{"formula": "α-cristobalite SiO2(101) with 4.9 single silanols per nm²", "case": "band of the bend of CH bonded to two O (mixed with the antisymmetric O-C stretch of CH bonded to two O; the higher in wavenumber of 2 such; one mode per cell) at the reacting site after the step O-Ru(C5H5)* + HCOOH → O-Ru(O2CH)* + CpH (earlier: RuCp2 binds at O-H and loses Cp as CpH), 1.6 nm² cell", "xc": "r2SCAN+rVV10", "remark": "not checked against measurements; the product may have lower forms", "IR intensity per cell with the field normal to the surface [km/mol]": 0.1}
{"formula": "bare β-Si3N4(0001)", "case": "band of the C-H stretch of CH3 bonded to Si (the lower in wavenumber of 2 such; one mode per cell) at the reacting site after the step SiMe3(NMe2) → SiMe3* + NMe2*, 1.5 nm² cell", "xc": "GGA-PBEsol", "remark": "not checked against measurements; the product may have lower forms", "IR intensity per cell with the field normal to the surface [km/mol]": 4.8}
{"formula": "Si(100)-(2×1), with one NH2 and one H on each dimer, and every NH2 on the same side of the row", "case": "band of the wag of CH2 bonded to C and N (mixed with the umbrella of CH3 bonded to C; 3 modes per cell) at the reacting site after the step N-H* + Hf(NEtMe)4 → N-Hf(NEtMe)3* + HNEtMe, 1.2 nm² cell", "xc": "r2SCAN+rVV10", "remark": "not checked against measurements; the product may have lower forms", "IR intensity per cell with the field normal to the surface [km/mol]": 1.5}
{"formula": "OH-terminated amorphous InGaZnO4 (6.9 OH nm⁻²)", "case": "band of the bend of OH bonded to Ga (the lower in wavenumber of 2 such; one mode per cell) at the reacting site before the step O-H* + TiCl4 → O-TiCl3* + HCl, A_cell = 1.2 nm²", "xc": "GGA-PBEsol", "remark": "not checked against measurements; one small patch, and a learned potential made the glass; rough, from few k-points", "absolute IR intensity A per cell (E ∥ surface, both directions summed) [km/mol]": 80}